Calculated properties

compound  symmetry  system  method  remark  result
Mo4FeCoB4  No. 83  -  PBEsol  -  density of states within about 0.4 eV of the Fermi level 0.648 states/eV per atom; spin polarisation near the Fermi level -12.38 %; largest spin moment on one atom 1.804 μB
ordered W0.5Mo0.5N  No. 25  -  PBE  -  density of states within about 0.4 eV of the Fermi level 0.518 states/eV per atom
MoReS2Te2  No. 44  -  rSCAN  -  density of states within about 0.4 eV of the Fermi level 0.382 states/eV per atom
Mg2AlIn  P2/m  Si substituting for Al, 1 in 8  r2SCAN+rVV10  -  density of states within about 0.4 eV of the Fermi level 0.383 states/eV per atom
TaWCo6  P-6m2  Pt substituting for Co (site 1 of 2), 5.56% Pt  vdW-DF2  -  density of states within about 0.4 eV of the Fermi level 0.782 states/eV per atom; spin polarisation near the Fermi level -10.34 %; net spin moment of the cell 6.035 μB; largest spin moment on one atom 0.459 μB
Ni5PtSi3  No. 38  -  PBEsol  -  density of states within about 0.4 eV of the Fermi level 0.307 states/eV per atom
NiO  No. 139  Fe_Ni, under +2.4% of biaxial strain in the (001) plane, 12.5% Fe  PBE  not the ground state  density of states within about 0.4 eV of the Fermi level 0.661 states/eV per atom; spin polarisation near the Fermi level -43.76 %; net spin moment of the cell 17.47 μB; largest spin moment on one atom 3.842 μB
CoNiB  No. 46  Mn_Co, 25% Mn  optB88-vdW  -  density of states within about 0.4 eV of the Fermi level 0.898 states/eV per atom; spin polarisation near the Fermi level -17.70 %; net spin moment of the cell 4.44 μB; largest spin moment on one atom 2.645 μB